{"formula": "CsNdHgSe3", "sg": "Cmcm", "xc": "r2SCAN+rVV10", "avg. Bader vol. (Cs) [Å3]": 37.8, "avg. Bader vol. (Nd) [Å3]": 19.7, "avg. Bader vol. (Hg) [Å3]": 24.6, "avg. Bader vol. (Se) [Å3]": 36.9}
{"formula": "cobalt(III) phosphate", "sg": "P21/c", "xc": "r2SCAN+U", "avg. Bader vol. (Co) [Å3]": 9.6, "avg. Bader vol. (P) [Å3]": 2.8, "avg. Bader vol. (O) [Å3]": 16.5}
{"formula": "Sr2YMnO5", "sg": "Cmc21", "xc": "r2SCAN+U", "avg. Bader vol. (Sr) [Å3]": 16.6, "avg. Bader vol. (Y) [Å3]": 12.4, "avg. Bader vol. (Mn) [Å3]": 9.1, "avg. Bader vol. (O) [Å3]": 14.9}
{"formula": "NbVSi4", "sg": "P2", "xc": "DFT-r2SCAN", "avg. Bader vol. (Nb) [Å3]": 13.3, "avg. Bader vol. (V) [Å3]": 10.1, "avg. Bader vol. (Si) [Å3]": 14.6}
{"formula": "ScHf2Zr3", "sg": "P-62m", "xc": "DFT-r2SCAN", "avg. Bader vol. (Sc) [Å3]": 13.4, "avg. Bader vol. (Hf) [Å3]": 27.6, "avg. Bader vol. (Zr) [Å3]": 23.3}
{"formula": "La2Pd8As", "sg": "Amm2", "xc": "DFT-r2SCAN", "avg. Bader vol. (La) [Å3]": 21.2, "avg. Bader vol. (Pd) [Å3]": 18.5, "avg. Bader vol. (As) [Å3]": 17.6}
{"formula": "NbVAs2", "sg": "Pnma", "xc": "DFT-r2SCAN", "avg. Bader vol. (Nb) [Å3]": 14.6, "avg. Bader vol. (V) [Å3]": 11.2, "avg. Bader vol. (As) [Å3]": 20.4}
{"formula": "NiCrSe2", "sg": "P21/c", "xc": "r2SCAN+rVV10", "avg. Bader vol. (Ni) [Å3]": 11.9, "avg. Bader vol. (Cr) [Å3]": 10.9, "avg. Bader vol. (Se) [Å3]": 26.5}